Calculated properties

At the r²SCAN level, hexagonal TaB2 shows an ε″ (interband, 0.5 eV) of 48, an ε″ (interband, 0.75 eV) of 25, an ε″ (interband, 1 eV) of 21, an ε″ (interband, 1.25 eV) of 17, an ε″ (interband, 1.5 eV) of 17 and an ε″ (interband, 2 eV) of 16.

According to r²SCAN+rVV10, SrLa5As6 (C2/m, #12) has an ε″ (interband, 0.5 eV) of 9.8, an ε″ (interband, 0.75 eV) of 6.4, an ε″ (interband, 1 eV) of 7.6, an ε″ (interband, 1.25 eV) of 7.8, an ε″ (interband, 1.5 eV) of 7.4 and an ε″ (interband, 2 eV) of 6.4.

At the r²SCAN level, MgPtIn4 (I4/mcm, #140) shows an ε″ (interband, 3 eV) of 15 and an ε″ (interband, 5 eV) of 4.2.

At the r²SCAN level, Zr2IrPd (P21/m, #11) shows an ε″ (interband, 0.5 eV) of 65, an ε″ (interband, 0.75 eV) of 45, an ε″ (interband, 1 eV) of 35, an ε″ (interband, 1.25 eV) of 30, an ε″ (interband, 1.5 eV) of 24 and an ε″ (interband, 2 eV) of 19.